Simulation summary

Within r2SCAN on HSE06 geometries, aluminum at the silicon position paired with the potassium interstitial in quartz (silica) (P3221, no. 154) (charge +1, spin 1/2, about C1 symmetry, nucleus: K with 8 O at 2.42 to 3.09 Å, part of the defect, 3.24 Å from the atom with the most spin) (remark: HSE06, which gave the structure, may spread the hole too far; the isotropic part lacks core polarization) is found to have a ³⁹K isotropic hyperfine coupling constant A_iso of -0.32 MHz and a b for ³⁹K (A∥ = a + 2b) of 0.04 MHz.
Within BEEF-vdW on rev-vdW-DF2 geometries, an ordered monolayer of the carboxylic acid C19H38O2 (R-COOH → RCOO* + H*, R = octadecyl, H* on a surface anion) on ZrO2(001) (monoclinic, clean surface) (remark: this kind of calculation missed its lab check; at one density or more, includes a rearrangement of the surface) is found to have a coverage Γ with the lowest energy per adsorbed molecule (2.48 or 3.73) of 2.48 molecules/nm².
gaseous dmbd (name: 2,3-dimethyl-1,3-butadiene) was studied in binary-encounter-Bethe (BEB) theory on G0W0 levels//ωB97X-D3(BJ) (remark: not checked against measurements), where its total ionisation cross section σ_ion for 10 eV electrons equals 0.208 Å², its total ionisation cross section σ_ion for 12 eV electrons equals 0.749 Å², its total ionisation cross section σ_ion for 15 eV electrons equals 2.24 Å², its total ionisation cross section σ_ion for 20 eV electrons equals 5.85 Å², its total ionisation cross section σ_ion for 30 eV electrons equals 11.2 Å² and its total ionisation cross section σ_ion for 50 eV electrons equals 15.4 Å².
An In atom (bonded to 5 O and 1 H; to 6 O without the defect; 2.00 Å from the defect) at an O vacancy holding one H (charge +1; as H on metal; the missing O was bonded to 1 In and 3 Zn; nearest metals Zn at 2.0 Å, In at 2.2 Å, Zn at 2.3 Å, In at 3.0 Å and Zn at 3.1 Å) in amorphous In-Zn-O with In:Zn = 1:1 was studied in r²SCAN (remark: such values missed their lab check, which had only other elements; a learned potential made the glass; includes a lasting rearrangement of the glass), where its ¹¹⁵In quadrupole coupling C_Q (eQV_zz/h) equals -132 MHz and its quadrupolar asymmetry parameter ηQ equals 0.61.
Within RPBE//rev-vdW-DF2, the reaction MoCp(CO)2(NO)* → MoCp(CO)(NO)* + CO* on Mo(110) precovered with 4.6 NH per nm² (1.75 nm² cell) (remark: an adsorbed state may be short-lived) is found to have an activation barrier relative to the adsorbed reactant of 0.45 eV.
Within PBEsol, RP-structured Ca4Hf3O10 ((001) film at 0% biaxial strain, space group P21/c, the ideal Ruddlesden-Popper cell's axes a ≤ b, single domain at 0 K and fixed strain) (remark: not checked against measurements; the Ruddlesden-Popper cell can't hold tilts that may lower it) is found to have an out-of-plane dielectric constant between fields of ±1 MV/cm of 23.9, an electric-field-induced polarisation normal to the film plane at 1 MV/cm of 2.03 μC/cm² and an ESD (1 MV/cm, field normal to film) of 1.01 J/cm³.
An O atom (bonded to 1 In and 2 Ga; 3.75 Å from the defect) at an O vacancy with one H 3.5 Å away (charge -1; as H on metal; the missing O was bonded to 3 In and 1 Ga; the metals nearest to the vacant site are In at 1.6 Å, In at 1.8 Å, In at 2.2 Å, Zn at 3.5 Å and Ga at 3.6 Å) in amorphous form of InGaZnO4 was studied in r²SCAN (remark: not checked against measurements; a learned potential made the glass; metals trap two of the electrons, and in HSE06 such forms are almost never as stable as charge +1; without the cell's charged background, about 0.2 eV higher per unit of positive charge; with the core hole its sign may differ), where its initial-state O 1s core-level binding energy shift relative to the O average in the defect-free film equals 0.05 eV and its ΔEB(O 1s, initial state) with respect to the same site in the defect-free cell equals -0.19 eV.
PH3 adsorbed on bare GaSb(110) (coverage 0.63 per nm², intact) was studied in r2SCAN+rVV10, where its Bader net charge on the adsorbed molecule or its fragments equals 0.11 e and its shift in the local vacuum level above the surface upon adsorption equals -0.41 eV.
Within rev-vdW-DF2//r2SCAN+rVV10, the reaction HCl(g) → Cl(surface) + 1/2 H2(g) on reconstructed clean β-Si3N4(0001) surface after adsorption of 5.3 Cl/nm² (1.50 nm² cell) (remark: not checked against measurements; a rebuilt layer, which a real surface needn't reach; its edge-sharing tetrahedra may be unusually reactive) is found to have a mean ΔE_rxn from zero up to this coverage of -1.32 eV.
The reaction Si-H* + La(iPrCp)3 → Si-La(iPrCp)2* + iPrCpH (ligand exchange on a hydrogen-ended surface) on Si(100)-(2×1), with one H on each dimer atom (1.18 nm² cell) was studied in transition-state theory on HSE06-D3(BJ)//r2SCAN+rVV10 (remark: not checked against measurements; crowded by its periodic images; the products lie above the transition state), where its decadic logarithm of the unimolecular rate constant (s⁻¹) for reaction of the adsorbed complex at 100 °C equals -2.6, its decadic logarithm of the unimolecular rate constant (s⁻¹) for reaction of the adsorbed complex at 200 °C equals 0.6, its decadic logarithm of the unimolecular rate constant (s⁻¹) for reaction of the adsorbed complex at 300 °C equals 2.8 and its decadic logarithm of the unimolecular rate constant (s⁻¹) for reaction of the adsorbed complex at 400 °C equals 4.3.
Within r²SCAN, oxygen at the phosphorus position paired with silicon at the gallium position in zinc-blende gallium phosphide (F-43m, no. 216) (charge 0, Cs symmetry) is found to have a Si–O bond length at the defect (64-site supercell, single k-point) of 1.622 Å and a net integrated spin magnetization of 0 μ_B.
An ordered monolayer of the sulfonic acid C6H6O3S (R-SO3H → RSO3* + H*, R = phenyl, H* on a surface anion) on bare (10-10)-oriented AlN surface (4.32 molecules per nm², 2 per cell) was studied in rev-vdW-DF2 (remark: this kind of calculation missed its lab check; such tilts were far too large), where its average angle between the molecular tails and the surface normal equals 21 °.
Phosphorus at the silicon position paired with a silicon vacancy defect in zircon (ZrSiO4) (charge -3, atom: O with 1 P at 1.55 Å and 2 Zr at 2.20 to 2.39 Å, 1.5 Å from the defect) was studied in PBEsol ΔSCF on r2SCAN geometries (remark: such values missed their lab check), where its binding-energy shift of the O 1s photoemission peak from its position in the defect-free material equals 0.33 eV.
Within TASK on r2SCAN geometries, rutile GeO2 (P42/mnm) doped with Ta on 2.08% of the Ge sites (7.5×10²⁰ cm⁻³) (periodic array of neutral dopants, at the undoped r2SCAN lattice, no spin-orbit coupling) (remark: not checked against measurements) is found to have a band-center energy of the second-lowest Ta d level in the majority-spin conduction band, referenced to the VBM of 5.54 eV, a second-lowest majority-spin Ta d resonant band minimum in the conduction band relative to the VBM of 5.52 eV, an upper edge of the second-lowest majority-spin Ta d resonance in the conduction band relative to the VBM of 5.59 eV, a fractional occupancy of the second-lowest Ta d-derived level in the conduction band, majority spin of 0.0 % and a Ta weight of the second-lowest majority-spin Ta d level in the CB of 73 %.
the gas-phase abstraction Mo(PhMe)2 + OH → Mo(cyclo[C(CH2)CHCHCHCHCH])(PhMe) + H2O was studied in PBE0-D3(BJ)//ωB97X-D3(BJ) (remark: the same calculation in ωB97M-V missed its lab check on transition metals' reaction enthalpies), where its reaction enthalpy ΔHr (298 K) equals -122.6 kJ/mol.
Y-doped wurtzite Al0.67Sc0.33N with Y on 16.7% of cation sites ((0001) film at +3% biaxial strain, one quasi-random Al24Sc16Y8N48 cell, lowest unconstrained path found for polarization reversal in 48 formula units) was studied in PBEsol (remark: not checked against measurements), where its barrier height for polarization switching equals 18.0 meV per formula unit.
Within HSE06 on r2SCAN geometries, an O atom (bonded to 1 Ga and 2 Zn; to 1 Ga and 3 Zn without the defect; 2.91 Å from the defect) at an O vacancy (charge +2; the missing O was bonded to 4 Zn; nearest metals Zn at 1.9 Å, Zn at 2.0 Å, Zn at 2.3 Å, Zn at 2.4 Å and Ga at 2.9 Å) in amorphous Ga-Zn-O with Ga:Zn = 1:5 (remark: such values missed their lab check; a learned potential made the glass) is found to have a ¹⁷O NMR quadrupolar coupling parameter C_Q of 5.12 MHz.
Within PBEsol on r2SCAN geometries, Ca migration by the vacancy mechanism in NbSi2 (P6222) (on Si's site, paired with a vacancy of Si) (remark: the same calculation in r2SCAN missed its lab check) is found to have a Q at fixed vacancy concentration of 0.47 eV.
Randomly distributed substitutional Ru on Ni sites in nickel monosilicide (Pnma, no. 62) (3.1 per 100 lattice sites, or 6% of the Ni sites) was studied in r2SCAN on PBEsol geometries, where its g(EF), electronic density of states per atom at the Fermi level equals 0.26 states/(eV atom).
Within HSE06 on r2SCAN geometries, a metal with a share of the trapped electrons at an O vacancy (charge 0) in amorphous form of Ga2O3 (remark: such values missed their lab check; a learned potential made the glass; some sites include a lasting rearrangement of the glass) is found to have a mean absolute ⁷¹Ga NQCC (C_Q) across 62 sites where that atom is Ga of 22.9 MHz, a ⁷¹Ga QCC magnitude (C_Q), min. of 62 sites where the metal is Ga of 5.7 MHz, an upper end of the range of unsigned ⁷¹Ga quadrupole couplings C_Q at 62 such gallium sites of 36.4 MHz, a 1σ spread in the absolute ⁷¹Ga quadrupole coupling constant C_Q across 62 sites where the atom is Ga of 6.7 MHz, a site-averaged size of the nuclear quadrupole coupling constant C_Q of ⁷¹Ga over 41 sites with 3 O neighbors of 24.6 MHz and a site-averaged size of the nuclear quadrupole coupling constant C_Q of ⁷¹Ga over 19 sites with 4 O neighbors of 20.7 MHz.
Within RPBE on r2SCAN geometries, manganese at the silicon position in titanium silicon carbide (P63/mmc, no. 194) is found to have an atomic magnetic moment of manganese of 3.07 μ_B.
Within PBEsol (partly with r2SCAN force constants) + T-matrix and Boltzmann transport, titanium at the gallium position in cubic gallium arsenide (charge -1, 2 unpaired electrons, no free-carrier scattering, 1e20 defects/cm³) (remark: the same calculation in r2SCAN missed its lab check on dopants that give free carriers; leaves out scattering by the defect's spin or reorientation; from a small supercell, whose images affect the defect strongly; the force constants are rough; sensitive to a small gap between the defect's levels) is found to have a lattice thermal conductivity at 300 K with defect scattering from the mass difference only of 34.7 W/mK.
the third transition state in the aqueous cleavage of the Ge-O bond of Ge(GeH3)2(OH)-OGeH3 (a cluster model of germanium's native oxide) by H2O2 (keeping its O-O bond) (3 further explicit waters, etchant at 1 mol/L, associative path; at this point: Ge-O breaks and 2 H transfers) was studied in ωB97M-V/SMD//B3LYP-D4, where its bond order (Wiberg) of the Ge–O linkage to the departing fragment equals 0.42, its intrinsic atomic orbital (IAO) charge on the Ge center equals 0.88 e and its IAO charge on the leaving O equals -0.92 e.
Within r²SCAN, a Ga atom (bonded to 5 O; 2.50 Å from the defect) at interstitial H (charge -1; as a hydroxyl; nearest metals Ga at 2.5 Å, Ga at 2.5 Å, Ga at 2.6 Å, Ga at 2.6 Å and Ga at 3.0 Å) in amorphous In-Ga-O with In:Ga = 1:5 (remark: such values missed their lab check; a learned potential made the glass; metals trap two of the electrons, and in HSE06 such forms are almost never as stable as charge +1) is found to have a quadrupole interaction constant C_Q of the ⁷¹Ga nucleus of 18.6 MHz and a quadrupolar asymmetry parameter ηQ of 0.36.
Within r²SCAN, a substitutional phosphorus atom paired with a lattice vacancy in diamond-cubic germanium (Fd-3m, no. 227) (in its lowest form at each charge) is found to have a lowest eigenvalue of the elastic dipole tensor in charge state 0 (positive for lattice expansion) of -18.9 eV, a second-largest principal component of the elastic dipole tensor for charge state 0 (positive if the defect expands the lattice) of -9.5 eV and a largest principal value of the elastic dipole tensor in charge state 0 (positive for lattice expansion) of 1.3 eV.
Within HSE06, aluminum at the silicon position paired with boron at the silicon position in sinoite (disilicon dinitride oxide) (charge 0, spin 1, about C1 symmetry, nucleus: Si with 1 O at 1.60 Å and 3 N at 1.70 to 1.81 Å, 4.29 Å from the atom with the most spin) is found to have a local spin population from Voronoi analysis of -0.002 electrons, a l = 0 projected spin population in the atom's PAW sphere of -0.003 electrons, a spin-up minus spin-down p occupation in the atom's PAW sphere of -0.008 electrons and a d contribution to the site's PAW-sphere spin magnetisation of 0.003 electrons.
the F_O defect in a-Ga-Zn-O (Ga/Zn = 1/1) (at an O site originally bonded to Ga at 1.85 Å, Ga at 1.89 Å, Zn at 2.12 Å, Zn at 2.25 Å) was studied in HSE06 (remark: a learned potential made the glass; not checked against measurements; one site in one model), where its trap depth Ec − Et (+1/−1) equals -0.21 eV.
Within r²SCAN, Hf0.5Zr0.5O2:La,H (Pbcn, La cation fraction 6.25%, H anion fraction 3.12%) (stress-free, one quasi-random Hf15Zr15La2O62H2 cell) (remark: not checked against measurements) is found to have a shortest pseudocubic lattice parameter of 5.002 Å, a bpc (apc ≤ bpc ≤ cpc) of 5.238 Å and a longest edge of the pseudocubic cell of 5.719 Å.
Within HSE06 on r2SCAN geometries, an In atom (bonded to 6 O; 3.82 Å from the defect) at an O vacancy (charge +2; the missing O was bonded to 2 In, 1 Ga and 1 Zn; nearest metals Zn at 2.2 Å, Ga at 2.3 Å, In at 2.5 Å, In at 2.5 Å and Ga at 3.2 Å) in amorphous In-Ga-Zn oxide (In:Ga:Zn = 4:1:1) (remark: such values missed their lab check, which had only other elements; a learned potential made the glass; includes a lasting rearrangement of the glass) is found to have a ¹¹⁵In quadrupole coupling C_Q (eQV_zz/h) of 160 MHz.
Within r2SCAN on HSE06 geometries, beryllium at the silicon position paired with the fluorine interstitial in 4H-silicon carbide (4H polytype, charge 0, spin 1/2, on the hexagonal site of Si, about Cs symmetry, nucleus: C with 3 Si at 1.84 to 1.85 Å, with the most spin) (remark: in a test radical the isotropic part was over 25% off the all-electron value) is found to have an isotropic ¹³C hyperfine coupling constant of 123 MHz and a dipolar ¹³C hyperfine coupling constant T (A∥ = a_iso + 2T) of 62.1 MHz.
Aluminum at the boron position paired with a nitrogen-on-boron antisite in h-boron nitride (at the measured lattice, charge -1, spin 1/2, about C1 symmetry, nucleus: N with 3 B at 1.44 to 1.50 Å, 1.5 Å from the atom with the most spin) was studied in PBEsol on HSE06 geometries (remark: this charge is never the stable one; a lower, rearranged state exists), where its isotropic part of the nitrogen-14 hyperfine tensor equals 21.8 MHz, its dipolar hyperfine coupling T of ¹⁴N (A∥ = A_iso + 2T) equals 3.54 MHz, its ¹⁴N quadrupole coupling constant e²qQ/h equals 0.93 MHz and its local spin population from Voronoi analysis equals 0.076 electrons.
a (100)-oriented freestanding β-Ga2O3 (C2/m) film 6 cation layers thick (indexed on a 12.2 × 3.0 × 5.8 Å cell, 2×1 cell, bare, doped with 1 Mg for Ga and 1 interstitial H per 35 Å² cell, dopants in the outermost cation layer) was studied in r2SCAN+rVV10 (remark: not checked against measurements; the k-mesh can miss a band edge), where its ionization potential (IP) at the face nearest the dopants equals 6.16 eV, its ionization energy (IE) on the side opposite the dopants equals 7.26 eV, its surface electron affinity on the side of the slab closer to the dopants equals 3.29 eV, its surface electron affinity on the side of the slab furthest from the dopant atoms equals 4.38 eV and its calculated band-gap energy (counting any surface states) equals 2.9 eV.